DFT results

r²SCAN gives Ac2Ir2O7 in Fd-3m (remark: the magnetic order is undecided) a total magnetic moment per atom of 0.00 μB per atom. r²SCAN predicts that W₂B₃ in Cmcm has a total magnetic moment per atom of 0.00 μB per atom.